Computed values

| Formula | System | Functional | Remark | Result |
|---|---|---|---|---|
| amorphous In-Zn oxide (In:Zn = 1:5) | Zn atom (bonded to 4 O; 3.62 Å from the defect) at an O vacancy with one H 4.0 Å away (charge -1; as H on metal; the missing O was bonded to 4 Zn; the metals nearest to the vacant site are In at 1.9 Å, Zn at 2.0 Å, Zn at 2.0 Å, Zn at 2.0 Å and In at 3.2 Å) | DFT (r2SCAN) | not checked against measurements; a learned potential made the glass; it may ionize in a larger cell; metals trap two of the electrons, and in HSE06 such forms are almost never as stable as charge +1; without the cell's charged background, about 0.2 eV higher per unit of positive charge; with the core hole its sign may differ | initial-state Zn 1s core-level binding energy shift relative to the Zn average in the defect-free film 0.04 eV; initial-state ΔBE(Zn 1s) vs. the same atom without the defect 0.12 eV |
| reaction Hf(CH3)Cp2* → Hf(CH3)(Cp)* + (Cp)* on Si-terminated HfSi(210) (axes b < c < a) | - | r2SCAN+rVV10//rev-vdW-DF2 | the same calculation in rev-vdW-DF2 missed its lab check | ETS − EIS, with the adsorbed reactant as initial state 0.31 eV |
| OH-terminated amorphous HfO2 (6.7 OH/nm²) | reaction O-H* + Ta(NtBu)(NEt2)3 → O-Ta(NtBu)(NEt2)2* + HNEt2 (first ligand exchange), in-plane supercell area 1.19 nm² | RPBE//r2SCAN+rVV10 | r2SCAN+rVV10 missed its lab check on barriers; a barrierless path may exist; one patch of a glass that a learned potential made; other bonds change too | overall barrier height, largest energy difference between any state and a later, higher one, counting desorption 1.34 eV |
| aqueous cleavage of the Si-O bond of Si-OH at a corner of the cube Si8O12, whose other corners bear H (a cluster model of SiO2) by water | in neat water with 3 additional explicit waters, associative route | LC-ωPBE-D3(BJ)/SMD//B3LYP-D4 | this method missed its lab check; in ωB97M-V/SMD it lies below a neighboring minimum, so is no barrier from that side | Gibbs free energy of TS2 (2 H transfers) relative to the separated reactants at 25 °C 86.7 kJ mol⁻¹; ΔG(TS3, 2 H transfers) vs. separated reactants at 25 °C 84.5 kJ mol⁻¹ |
| aqueous-phase deprotonation [In(C2H3N3)2(H2O)4]³⁺ → [In(C2H3N3)2(OH)(H2O)3]²⁺ + H⁺ | ligand, in any protonation state: 1,2,4-triazole | ωB97M-V/SMD//B3LYP-D4 with no outer waters and a literature proton hydration energy | this method missed its lab check; the method's mean absolute error on like measurements is 4.1 log units | acid dissociation constant (pKa) at 25 °C -1.0; standard Gibbs energy of reaction (ΔrG°) at 25 °C -5.8 kJ mol⁻¹ |
| distorted cubic TaN(100) without adsorbates | surface Ta atom (bonded to 5 N, and to F of the adsorbate; 0.7 Å below the adsorbate-free surface's top heavy atom; one of 3 alike) beside intact adsorbed SiF4, adsorbed at a surface density of 0.65 × 10¹⁴ per cm² | RPBE ΔSCF on r2SCAN+rVV10 geometries | its lab check passed, but had no case like this; the thin slab distorts; the surface is metastable, as it has a lower form; partly dissociated, with a bond stretched by over 18%; the slab is probably too thin, so it may be 0.4 eV off | ΔEB(Ta 4f7/2) relative to the substrate line -0.01 eV |
| F-43m AlAs host with carbon incorporated at 3.12% of the arsenic lattice positions (6.8×10²⁰ cm⁻³) | periodic dopants in the neutral charge state, lattice vectors of the r2SCAN-relaxed undoped host | DFT (r2SCAN) | the same calculation in HSE06 missed its lab check | change in conductivity effective mass on including SOC (pristine host, rigid-band model, same hole density) 25 % |
| bixbyite Sc2O3 | pair made of Sc-site Zr and Sc-site Zr, charge-state-specific ground-state geometry | DD-r2SCAN | the supercell may bias an open shell's anisotropy; not checked against measurements | lowest eigenvalue of the elastic dipole tensor in charge state -1, with the Fermi level at the VBM (positive for lattice expansion) 7.3 eV; elastic dipole tensor, middle principal component, q = -1, EF at VBM, positive if the defect expands the lattice 10.3 eV; largest principal value of the elastic dipole tensor in charge state -1 with the Fermi level at the VBM (positive for lattice expansion) 12.7 eV |
| amorphous-phase MgAl2O4 | reaction Mg-O + HF → Mg-F + H-O of one molecule with one Mg-O bond, one 1.96 Å bond, chosen for its low-lying saddle point, between the attacked Mg (bonded to 5 O) and the leaving O (bonded to 2 Al and 1 Mg, at 109° and 133° to the bond) | r2SCAN+rVV10 | a learned potential made the glass; other bonds change too | zero-point vibrational energy correction for the pre-reactive complex with respect to the separated molecule and glass 0.06 eV |
| a-GaZnO (Ga:Zn = 2:1) | O atom (bonded to 3 Ga and 1 Zn; 3.00 Å from the defect) at interstitial H (charge -1; as a hydroxyl; nearest metals Zn at 2.3 Å, Ga at 2.4 Å, Ga at 2.5 Å, Ga at 2.7 Å and Ga at 2.8 Å) | DFT (r2SCAN) | not checked against measurements; a learned potential made the glass; metals trap two of the electrons; includes a lasting rearrangement of the glass; without the cell's charged background, about 0.2 eV higher per unit of positive charge; with the core hole its sign may differ | initial-state O 1s core-level binding energy shift relative to the O average in the defect-free film 0.58 eV; initial-state ΔBE(O 1s) vs. the same atom without the defect 0.15 eV |
| tetragonal (P42/nmc) HfO2 with La on 12.5% of the cation sites and compensating vacancies on 3.12% of the O sites, with the dopants filling adjacent cation planes in turn, normal to the polar phase's a axis | stress-free, Hf28La4O62 cell | DFT (LDA) | not checked against measurements; the tetragonal cell is distorted, and is tetragonal only on average | shortest edge length of the pseudo-cubic unit cell 5.071 Å; second-longest pseudocubic lattice parameter 5.104 Å; longest edge of the pseudocubic cell 5.129 Å |
| a shorted capacitor of wurtzite AlN (0001) between Ni(001) electrodes | 8 cation planes thick, fcc Ni strained to fit the film, abrupt single-domain model | PBEsol on r2SCAN+rVV10 geometries | the same calculation in HSE06 missed its lab check; the electrode is strained by up to 5.8% | n-type SBH (polarization away from the interface) 2.53 eV; n-type SBH (polarization into the interface) 2.64 eV; depth of the valence-band maximum below the electrode Fermi level (P away from the interface) 1.69 eV; hole Schottky barrier height with polarization pointing toward the interface 1.58 eV |